* SnCuAg2S4 (space group Fmm2): HSEsol cell volume per atom 21.4 A^3/atom
* BAlN2 (space group R3m): PET-OMAD-S (machine-learned potential) cell volume per atom 8.2 A^3/atom